Computed values

Q: What does PET-OMAD-S (machine-learned potential) give for tetragonal Ga2Rh2Y in P4/nmm?
A: The bulk modulus B is 133 GPa.